Computed values

When a Ga atom (with a share of the trapped electrons; neighbours O at 1.83, 1.85 and 1.94 Å; nearest metal In at 2.57 Å; 1.59 Å from the defect) at an O vacancy (charge 0; the missing O was bonded to 1 In and 2 Ga; nearest metals In at 1.3 Å, Ga at 1.6 Å, In at 3.5 Å, Ga at 3.5 Å and Ga at 3.5 Å) in amorphous In-Ga mixed oxide with a molar In-to-Ga ratio of 1:1 is calculated with r2SCAN meta-GGA (remark: not checked against measurements; a learned potential made the glass; includes a lasting rearrangement of the glass; with the core hole its sign may differ), the initial-state Ga 1s binding-energy shift (relative to its element's mean in the defect-free film) is 0.18 eV and the initial-state Ga 1s binding-energy shift (relative to the same atom without the defect) is 0.04 eV.